Computed values

With HSE06, we obtain for the (100) surface plane of YMnFeGe₂ in I-4m2 (5.8 Å thick film) a vacuum work function of 3.83 eV.
Calculations on a film, in (100) orientation, of SrPd₂Si₂ (thickness ≈ 8 Å, Pt substituted for the outermost Pd) with HISS+SOC yield a vacuum work function of 3.96 eV.
With HSE03+SOC, we obtain for the (110) surface plane of AuAl in I4/mcm (12.3 Å thick film) a vacuum work function of 4.32 eV.
With r²SCAN, we obtain for the (001) surface plane of Fe₈Co₂Si in C2/m (11.9 Å thick film) a vacuum work function of 3.91 eV.
Calculations on the (110) surface of Y5SnS4 in I4/m (12.5 Å film) with HSE06 yield a vacuum work function of 2.10 eV.
Calculations on the (110) surface plane of SrCa₂Au₃ in P4/mmm (10.3 Å thick film) with HISS yield a vacuum work function of 2.71 eV.
Calculations on the (100) surface plane of TaV₄Ga₃ in Immm (8.5 Å thick film) with HSE06 yield a vacuum work function of 4.00 eV.
Calculations on the (110) surface plane of AgIn₄ in I4/m (19.5 Å thick film) with mTASK (remark: doubtful: the cells may differ in a second way, such as a distortion that only some of them made, so their differences needn't come from the stated change) yield a vacuum work function of 3.60 eV.
Calculations on the (010) surface of PtSbSe in Pmn21 (20.7 Å film) with HSE06 yield a vacuum work function of 4.35 eV.
Calculations on the (100) surface plane of TaNb₂Ge₂ in P4/mbm (10.2 Å thick film) with HSE06 yield a vacuum work function of 4.30 eV.
Calculations on an atomically thin sheet of TaWS₃Se in Pm (1 layer thick) with rVV10 (remark: doubtful) yield a vacuum work function of 5.63 eV.
With HSE06, we obtain for the (100) surface plane of U₂W in I4/mmm (6.8 Å thick film) a vacuum work function of 3.51 eV.
Calculations on the (110) surface of Sc2TiZn3 in P4/mmm (13.7 Å film) with r²SCAN yield a vacuum work function of 3.97 eV.
With MVS, we obtain for the (100) surface of VNi in P4/nmm (8.8 Å film) a vacuum work function of 4.16 eV.
Calculations on the (110) surface plane of BaSr₄Ca₈ in C2/m (15.5 Å thick film) with optB88-vdW yield a vacuum work function of 2.67 eV.
With r²SCAN, we obtain for the (11-20) surface plane of MnCo₃ in P-6m2 (4.9 Å thick film) a vacuum work function of 4.27 eV.
Calculations on a (100) film of Na3CrO4 (about 10 Å thick (on the ordered crystal's own axes)) with r²SCAN yield a vacuum work function of 3.23 eV.
Calculations on the (110) surface plane of FeCo₄ in I4/m (8.8 Å thick film) with PBEsol yield a vacuum work function of 4.62 eV.
Calculations on the (110) surface plane of Ir₂ZnAl in Fm-3m (10.6 Å thick film) with HSE06 yield a vacuum work function of 4.86 eV.
Calculations on the (10-10) surface plane of WNi₂ in P6/mmm (3.5 Å thick film) with HSE06 (remark: doubtful) yield a vacuum work function of 4.54 eV.
Calculations on the (110) surface of Pd5Sn2 in Ibam (11.5 Å film) with PBEsol yield a vacuum work function of 4.71 eV.
Calculations on the (001) surface of Au3Cu in Pmmn (9.8 Å film) with HSE06 yield a vacuum work function of 4.98 eV.
With vdW-DF-cx, we obtain for the (110) surface of LiMoOsAl in F-43m (6.4 Å film) a vacuum work function of 3.76 eV.
With PBEsol, we obtain for the (11-20) surface plane of CaAu₂AgAl₂ in P-3m1 (4.4 Å thick film) a vacuum work function of 4.14 eV.
Calculations on the (11-20) surface plane of MgYbGa₄ in P-6m2 (6.5 Å thick film) with PBEsol (remark: doubtful: the cells may differ in a second way, such as a distortion that only some of them made, so their differences needn't come from the stated change) yield a vacuum work function of 4.07 eV.
Calculations on the (11-20) surface plane of AgSnBi in R-3m (9.0 Å thick film) with PBEsol yield a vacuum work function of 4.34 eV.
Calculations on the (110) surface plane of La₃Cu₂Zn in P4/mmm (7.7 Å thick film) with r²SCAN yield a vacuum work function of 2.94 eV.
Calculations on the (110) surface plane of MgSc₂In in Pmmm (5.2 Å thick film) with PBEsol yield a vacuum work function of 3.78 eV.
With HSE06, we obtain for the (001) surface of YZn3 in Pnma (5.0 Å film) a vacuum work function of 3.23 eV.
With optB88-vdW, we obtain for the (0001) surface plane of Pd₃AuSb₈ in R-3 (7.5 Å thick film) a vacuum work function of 4.79 eV.
Calculations on the (110) surface plane of MgZrIrIn in F-43m (9.3 Å thick film) with r²SCAN yield a vacuum work function of 3.82 eV.
Calculations on the (110) surface plane of Sc₂ZnGa in Fm-3m (7.0 Å thick film) with WC yield a vacuum work function of 3.46 eV.